DFT results

bare TiN(100) vs. amorphous SiO2 (4.1 OH nm⁻²), initial uptake of RuO4 after the inhibitor butyl(dimethylamino)dimethylsilane (100 Pa; a full layer wherever it stays), precursor partial pressure 10 Pa; transition-state theory on rev-vdW-DF2//r2SCAN+rVV10 (no better than guessing on published processes) (remark: this method missed its lab check on sticking probabilities; first steps on ideal surfaces, not a film's selectivity; one patch of a glass that a learned potential made; the limits are for a further step that takes 1 s or no time; the slab has a lower form; this approach missed its lab check on selectivity; uptake on SiO2 may be too high; uptake on TiN(100) may be too high); lower bound on log₁₀(r_TiN(100)/r_SiO2) at 350 °C: 6.7; upper limit of the base-10 logarithm of the uptake rate on TiN(100) relative to SiO2 at 350 °C: 9.7